Computed values

r2SCAN run on TiH2 [R-3m], spin-orbit: if heavy finished: ωln = 8.4 meV, clean-limit London penetration depth (r2SCAN, with any spin-orbit correction) = 83 nm, ξ_clean (r²SCAN, incl. spin-orbit coupling correction, if any) = 784 nm, λ × mean-squared phonon energy from r2SCAN (SOC correction included, if any) = 646 meV²
PBEsol run on NaBi2 [Cmmm, no. 65] finished: ωln = 5.3 meV, London magnetic penetration depth of the defect-free crystal = 51 nm, ξ0 (clean limit) = 190 nm, superconducting gap anisotropy on the Fermi surface = 38 %, twice the first moment of the Eliashberg function α²F(ω) = 35 meV²
r2SCAN run on PdTe2 [Pnnm] finished: ωln = 9.2 meV, clean-limit London penetration depth (r2SCAN) = 61 nm, ξ0 (clean limit, r2SCAN) = 393 nm, Fermi-surface variation of the superconducting energy gap Δ calculated with r2SCAN = 46 %, λ⟨ω²⟩ (r2SCAN) = 71 meV²
r2SCAN run on Ti4CN2 [Cmmm, no. 65], spin-orbit: if heavy finished: ωln = 39.2 meV, λ × mean-squared phonon energy from r2SCAN (SOC correction included, if any) = 604 meV²
r2SCAN run on Hf5VC6 [C2/m, no. 12] finished: ωln = 20.5 meV, clean-limit London penetration depth (r2SCAN) = 65 nm, ξ0 (clean limit, r2SCAN) = 86 nm, Fermi-surface variation of the superconducting energy gap Δ calculated with r2SCAN = 32 %, λ⟨ω²⟩ (r2SCAN) = 816 meV²
r2SCAN run on ordered Na0.5Li0.5C6 [Immm, no. 71], spin-orbit: if heavy finished: ωln = 92.8 meV, clean-limit London penetration depth (r2SCAN, with any spin-orbit correction) = 43 nm, ξ_clean (r²SCAN, incl. spin-orbit coupling correction, if any) = 497 nm, relative spread of the superconducting gap over the Fermi surface (r2SCAN, with any SOC correction) = 16 %, λ × mean-squared phonon energy from r2SCAN (SOC correction included, if any) = 7208 meV²
r2SCAN run on MgAl7 [Fm-3m], spin-orbit: if heavy finished: ωln = 26.8 meV, clean-limit London penetration depth (r2SCAN, with any spin-orbit correction) = 23 nm, ξ_clean (r²SCAN, incl. spin-orbit coupling correction, if any) = 5660 nm, λ × mean-squared phonon energy from r2SCAN (SOC correction included, if any) = 323 meV²
r2SCAN run on V3N [P21, no. 4], spin-orbit: if heavy finished: ωln = 27.7 meV, clean-limit London penetration depth (r2SCAN, with any spin-orbit correction) = 81 nm, ξ_clean (r²SCAN, incl. spin-orbit coupling correction, if any) = 710 nm, λ × mean-squared phonon energy from r2SCAN (SOC correction included, if any) = 433 meV²